Simulation summary

Ge$_{8}$SSe$_{3}$Te$_{4}$ (Pm)
functional: GLLB-SC
m$_{h}$* (harmonic average over directions): 0.266 m0

MnFe$_{3}$Pd$_{2}$Co$_{2}$ (P4mm)
functional: PET-OMat-S (machine-learned potential)
lowest zone-center optical phonon frequency (negative if imaginary): 77.40 cm-1